monoclinic O6Se2Ti (space group P2_1/c, #14) by DFT-PBEsol -> mean Ti–neighbor distance (6 nearest neighbors) 1.949 Å
orthorhombic AlAuMn2 (1 1 0) surface (space group Pmmm, #47), 6.7 Å thick film by DFT-PBEsol -> average DOS within approximately ±0.2 eV of the Fermi level 0.854 states/eV per atom, spin polarisation of the electronic states near the Fermi level -57.53 %, maximum atom-resolved spin moment 3.453 Bohr magnetons